Calculated properties

ωB97M-V/SMD//B3LYP-D4 with 12 explicit outer waters run on aqueous-phase conversion of [TaO(OH)4(H2O)]⁻ to [Ta(C2H3O2)(OH)5]⁻ by C2H4O2 with release of H2O, ligand, in any protonation state: acetate (remark: not checked against measurements, and ωB97M-V/SMD's mean absolute error on binding constants is 1.8 log units) finished: log10 of the equilibrium constant at 25 °C = 5.4, standard Gibbs energy of reaction at 25 °C = -30.8 kJ/mol
PBE0-D3(BJ)/SMD//B3LYP-D4 with no outer waters run on reaction [NbOF2(OH)(H2O)2] + HF ⇌ [NbOF3(H2O)2] + H2O in aqueous solution (remark: not checked against measurements, and ωB97M-V/SMD's mean absolute error on binding constants is 8.1 log units) finished: log10 of the equilibrium constant at 25 °C = 6.6
PBE0-D3(BJ)/SMD//B3LYP-D4 with no outer waters run on the aqueous equilibrium [TiO(H2O)5]²⁺ + C6H6O2 ⇌ [Ti(C6H5O2)(OH)(H2O)4]²⁺ + H2O, ligand, in any protonation state: catecholate (remark: not checked against measurements, and ωB97M-V/SMD's mean absolute error on binding constants is 8.1 log units) finished: log10 of the equilibrium constant at 25 °C = -0.9
LC-ωPBE-D3(BJ)/SMD//B3LYP-D4 with no outer waters run on the aqueous equilibrium [ReO2F3(HF)] + HF ⇌ [ReOF5(H2O)] (remark: not checked against measurements, and ωB97M-V/SMD's mean absolute error on binding constants is 8.1 log units) finished: log10 of the equilibrium constant at 25 °C = -14.6
PBE0-D3(BJ)/SMD//B3LYP-D4 with 12 explicit outer waters run on the aqueous equilibrium [MoO3(OH)]⁻ + C2H5NO2 ⇌ [MoO3(C2H4NO2)(H2O)]⁻, ligand, in any protonation state: glycinate (remark: not checked against measurements, and ωB97M-V/SMD's mean absolute error on binding constants is 1.8 log units) finished: log10 of the equilibrium constant at 25 °C = -2.6
DLPNO-CCSD(T)/CBS//B3LYP-D4 plus ωB97M-V/SMD solvation with no outer waters and a literature proton hydration energy run on aqueous-phase ligand substitution ([SbCl(OH)3]⁻ + Cl⁻ + H⁺ ⇄ [SbCl2(OH)2]⁻ + H2O) (remark: not checked against measurements, and ωB97M-V/SMD's mean absolute error on binding constants is 8.1 log units) finished: log10 of the equilibrium constant at 25 °C = 11.9
LC-ωPBE-D3(BJ)/SMD//B3LYP-D4 with no outer waters run on reaction [TaO(OH)3(H2O)2] + NH3 ⇌ [TaO(NH3)(OH)3(H2O)] + H2O in aqueous solution (remark: not checked against measurements, and ωB97M-V/SMD's mean absolute error on binding constants is 8.1 log units) finished: log10 of the equilibrium constant at 25 °C = 4.9
ωB97M-V/SMD//B3LYP-D4 with 12 explicit outer waters plus a DLPNO-CCSD(T) correction found without them run on the aqueous equilibrium [VO2(OH)2]⁻ + HF ⇌ [VO2F(OH)]⁻ + H2O (remark: not checked against measurements, and ωB97M-V/SMD's mean absolute error on binding constants is 1.8 log units; a large T1 diagnostic) finished: log10 of the equilibrium constant at 25 °C = 3.8
ωB97M-V/SMD//B3LYP-D4 with 12 explicit outer waters plus a DLPNO-CCSD(T) correction found without them run on aqueous-phase conversion of [SiO(OH)3]⁻ to [Si(C7H4O3)(OH)3]⁻ by C7H6O3 with release of H2O, ligand, in any protonation state: salicylate (remark: not checked against measurements, and ωB97M-V/SMD's mean absolute error on binding constants is 1.8 log units) finished: log10 of the equilibrium constant at 25 °C = 2.4
DLPNO-CCSD(T)/CBS//B3LYP-D4 plus ωB97M-V/SMD solvation with no outer waters and a literature proton hydration energy run on aqueous equilibrium [MoO3Cl]⁻ + Cl⁻ + H2O + H⁺ ⇌ [MoO2Cl2(OH)(H2O)]⁻ (remark: not checked against measurements, and ωB97M-V/SMD's mean absolute error on binding constants is 8.1 log units) finished: log10 of the equilibrium constant at 25 °C = 2.1
ωB97M-V/SMD//B3LYP-D4 with no outer waters run on the aqueous equilibrium [HfF(OH)5]²⁻ + HF ⇌ [HfF2(OH)4]²⁻ + H2O (remark: not checked against measurements, and ωB97M-V/SMD's mean absolute error on binding constants is 8.1 log units) finished: log10 of the equilibrium constant at 25 °C = 13.4, standard Gibbs energy of reaction at 25 °C = -76.7 kJ/mol
ωB97M-V/SMD//B3LYP-D4 with 12 explicit outer waters plus a DLPNO-CCSD(T) correction found without them run on reaction [Zr(OH)4(H2O)2] + H2PO2⁻ + H⁺ ⇌ [Zr(H2PO2)(OH)3(H2O)2] + H2O in aqueous solution, ligand, in any protonation state: hypophosphite (remark: not checked against measurements, and ωB97M-V/SMD's mean absolute error on binding constants is 1.8 log units) finished: log10 of the equilibrium constant at 25 °C = 11.6
r²SCAN-D4/SMD//B3LYP-D4 with 12 explicit outer waters run on proton-assisted ligand exchange of aqueous [WO2(OH)2(H2O)2] with Cl⁻ ([WO2(OH)2(H2O)2] + Cl⁻ + H⁺ ⇌ [WO2Cl(OH)(H2O)2] + H2O) (remark: not checked against measurements, and ωB97M-V/SMD's mean absolute error on binding constants is 1.8 log units) finished: log10 of the equilibrium constant at 25 °C = -4.2
PBE0-D3(BJ)/SMD//B3LYP-D4 with 12 explicit outer waters run on reaction [TaO(OH)3(H2O)2] + C2F3O2⁻ + H⁺ ⇌ [Ta(C2F3O2)(OH)4(H2O)] + H2O in aqueous solution, ligand, in any protonation state: trifluoroacetate (remark: not checked against measurements, and ωB97M-V/SMD's mean absolute error on binding constants is 1.8 log units) finished: log10 of the equilibrium constant at 25 °C = 4.4
ωB97M-V/C-PCM//B3LYP-D4 with no outer waters run on aqueous-phase conversion of [BF3(OH)]⁻ to [BF4]⁻ by HF with release of H2O (remark: not checked against measurements, and ωB97M-V/SMD's mean absolute error on binding constants is 8.1 log units) finished: log10 of the equilibrium constant at 25 °C = 8.0
ωB97M-V/SMD//B3LYP-D4 with 12 explicit outer waters plus a DLPNO-CCSD(T) correction found without them run on reaction [Ge(OH)4] + C6H6O2 ⇌ [Ge(C6H4O2)(OH)2(H2O)] + H2O in aqueous solution, ligand, in any protonation state: catecholate (remark: not checked against measurements, and ωB97M-V/SMD's mean absolute error on binding constants is 1.8 log units) finished: log10 of the equilibrium constant at 25 °C = -0.8